First-principles data

* cubic dititanium carbide(110) slab, terminated by Ti2C over Ti2C: DFT (r2SCAN) average surface energy 3.12 J m⁻², mean tensile surface stress averaged over in-plane directions 1.2 N/m
* Sc3Ru3Ge2B(11-20) slab in P-62m, No. 189, terminated by 2 Ru over Ge2B and, on the other side, terminated by Ru over 2 Sc: DFT (r2SCAN) average surface energy 2.11 J m⁻², mean tensile surface stress averaged over in-plane directions 1.5 N/m
* Mg2Ga(10-11) slab in P-62c, No. 190, terminated by Mg over Mg and Ga and, on the other side, terminated by Mg over Ga: DFT (r2SCAN) average surface energy 0.80 J m⁻², mean tensile surface stress averaged over in-plane directions 0.7 N/m
* Ti3Ru4Zn in R-3m, (0001) surface, ending in Zn over Ru and, on the other side, ending in Ru over Ti: DFT (r2SCAN) average surface energy 2.52 J m⁻², mean tensile surface stress averaged over in-plane directions 2.0 N/m
* Sc5ZrNi4(001) slab in P4/mmm, No. 123, terminated by Zr over Sc and, on the other side, terminated by Sc over Ni, Sc, Ni, Sc, Ni, Sc and Ni: DFT (r2SCAN) average surface energy 1.40 J m⁻², mean tensile surface stress averaged over in-plane directions 1.3 N/m
* Ti2Ni(110) slab in Fd-3m, No. 227, terminated by Ti3Ni2 over Ti2Ni and, on the other side, terminated by Ti2Ni over Ti: DFT (r2SCAN) average surface energy 2.18 J m⁻², mean tensile surface stress averaged over in-plane directions 1.4 N/m
* Pb2Cu(OH)4Cl2(102) slab in P4mm, No. 99, terminated by Pb over 2 O and, on the other side, terminated by 2 H over Cl: r2SCAN+rVV10 average surface energy 0.49 J m⁻², mean tensile surface stress averaged over in-plane directions 0.1 N/m
* HoAu3Al7(01-12) slab in R-3c, No. 167, terminated by a half-occupied layer of Al over Au, Al and Ho and, on the other side, terminated by a half-occupied layer of Al over Al and AuAl: DFT (r2SCAN) average surface energy 1.46 J m⁻², mean tensile surface stress averaged over in-plane directions 1.0 N/m
* Sc2Mg2CuAu2Zn(100) slab in P-4m2, No. 115, terminated by ScMgCuAu over ScMgAuZn and, on the other side, terminated by ScMgAuZn over ScMgCuAu: DFT (r2SCAN) average surface energy 1.22 J m⁻², mean tensile surface stress averaged over in-plane directions 1.0 N/m
* FeCoGa(101) slab in I4mm, No. 107, terminated by Fe over Ga and, on the other side, terminated by Co over Ga: DFT (r2SCAN) average surface energy 1.95 J m⁻², mean tensile surface stress averaged over in-plane directions 1.2 N/m
* LaCuSn(0001) slab in P63/mmc, No. 194, terminated by CuSn over La and, on the other side, terminated by La over CuSn: DFT (r2SCAN) average surface energy 1.39 J m⁻², mean tensile surface stress averaged over in-plane directions 1.3 N/m
* Y2Mg17(0001) slab in R-3m, No. 166, terminated by 3 Mg over 3 Mg and 3 Mg and, on the other side, terminated by Mg over Y2Mg6: DFT (r2SCAN) average surface energy 0.79 J m⁻², mean tensile surface stress averaged over in-plane directions 1.6 N/m
* TaCo3 in R-3m, (01-12) surface, ending in TaCo over 2 Co and, on the other side, ending in 2 Co over TaCo: DFT (r2SCAN) average surface energy 2.66 J m⁻², mean tensile surface stress averaged over in-plane directions 2.8 N/m
* LaMnIrGe2(103) slab in I-4m2, No. 119, terminated by Ir over Ge and, on the other side, terminated by Mn over Ge: DFT (r2SCAN) average surface energy 1.14 J m⁻², mean tensile surface stress averaged over in-plane directions 0.3 N/m
* Y4RhAl(110) slab in F-43m, No. 216, terminated by 4 Y over Y and, on the other side, terminated by Al over Y6Rh2Al2: DFT (r2SCAN) average surface energy 1.27 J m⁻², mean tensile surface stress averaged over in-plane directions 0.8 N/m
* A-site-ordered perovskite PrCu3Ru4O12(100) slab, terminated by PrCu2O4 (out of PrCu3O4) over 2 O and, on the other side, terminated by Cu (out of PrCu3O4) over 2 O: DFT (r2SCAN) average surface energy 1.59 J m⁻², mean tensile surface stress averaged over in-plane directions 0.6 N/m
* BaMg4Si3(100) slab in P4/mmm, No. 123, terminated by BaMg2Si over Mg2Si2 and, on the other side, terminated by Mg2Si2 over BaMg2Si: DFT (r2SCAN) average surface energy 1.00 J m⁻², mean tensile surface stress averaged over in-plane directions 0.5 N/m
* C26H36Cd2N2S6(010) slab in P-1, No. 2, terminated by 2 H over H and, on the other side, terminated by H over Cd: r2SCAN+rVV10 average surface energy 0.21 J m⁻², filled surface-state position with respect to the VB maximum 0.48 eV, mean tensile surface stress averaged over in-plane directions 0.0 N/m
* YNi5(10-11) slab in P6/mmm, No. 191, terminated by Ni over Ni and Ni and, on the other side, terminated by YNi2 over Ni: DFT (r2SCAN) average surface energy 2.18 J m⁻², mean tensile surface stress averaged over in-plane directions 1.9 N/m
* TiRhIrZn(100) slab in F-43m, No. 216, terminated by RhIr over TiZn and, on the other side, terminated by TiZn over RhIr: DFT (r2SCAN) average surface energy 2.84 J m⁻², mean tensile surface stress averaged over in-plane directions 2.6 N/m
* GeSi7(111) slab in P-43m, No. 215, terminated by 4 Si over GeSi3 and, on the other side, terminated by GeSi3 over 4 Si: DFT (r2SCAN) average surface energy 1.63 J m⁻², mean tensile surface stress averaged over in-plane directions 0.0 N/m
* TaVW(101) slab in Imma, No. 74, terminated by a half-occupied layer of Ta over V and, on the other side, terminated by a half-occupied layer of Ta over VW2: DFT (r2SCAN) average surface energy 3.60 J m⁻², mean tensile surface stress averaged over in-plane directions 2.3 N/m
* AgHg2GaSe4(110) slab in I-42m, No. 121, terminated by AgGaSe2 over Se and, on the other side, terminated by Se over 2 Hg: r2SCAN+rVV10 average surface energy 0.39 J m⁻², mean tensile surface stress averaged over in-plane directions 0.5 N/m
* NdPt2B(0001) slab in P6222, No. 180, terminated by B over NdPt2 and, on the other side, terminated by NdPt2 over B: DFT (r2SCAN) average surface energy 1.64 J m⁻², mean tensile surface stress averaged over in-plane directions 0.6 N/m